Formula  System  Functional  Remark  ¹⁷O quadrupolar coupling constant C_Q [MHz]
melt-quenched amorphous InGaZnO$_4$ (quench rate 3 K/ps)  O atom (bonded to 2 In, 1 Ga and 1 Zn; 2.87 Å from the defect) at interstitial H (charge +1; as a hydroxyl; nearest metals Ga at 2.5 Å, Ga at 2.5 Å, In at 2.7 Å, In at 2.7 Å and In at 3.0 Å)  LAK on r2SCAN geometries  such values missed their lab check; a learned potential made the glass  2.46